Crystal  Symmetry  Case  Functional  Remark  Isotropic hyperfine parameter a(⁶⁹Ga) [MHz]  ⁶⁹Ga anisotropic hyperfine parameter b (A∥ = a + 2b) [MHz]
wurtzite gallium nitride  No. 186  V_Ga-Al_Ga, charge 0, spin 3/2, about Cs symmetry, nucleus: Ga with 4 N at 1.92 to 1.96 Å, 1.92 Å from the atom with the most spin, mean of 2 alike, the lower in isotropic coupling's size of 2 such  DD-PBE0 on HSE06 geometries  the isotropic part lacks core polarization  -29.3  -0.42